DFT results

crystal	case	functional	remark	undoped-host energy of the Γ–Z conduction valley 0.21 of the way from Γ toward Z, measured from the CBM [eV]	doped-minus-undoped energy of the conduction valley at 0.21 of the way from Γ to Z relative to the conduction band edge [eV]	energy of the conduction valley at R relative to the band edge in the undoped host [eV]	doping-induced change in the energy of the R-point electron valley above the conduction band edge [eV]
InAlP2 (P-4m2) with Ge on 3.12% of the In sites (3.4×10²⁰ cm⁻³)	ordered alloy, periodic array of neutral dopants, at the undoped r2SCAN lattice, no spin-orbit coupling	r2SCAN	not checked against measurements	0.134	0.042	0.267	0.072
P-4m2 InAlP2 doped with 6.8×10^20 cm^-3 S on P sites (3.12% substitution)	ordered alloy, periodic dopants in charge state q = 0, undoped lattice parameters from r2SCAN, w/o SOC	HSE06 on r²SCAN geometries	not checked against measurements	0.135	-0.012	0.323	-0.031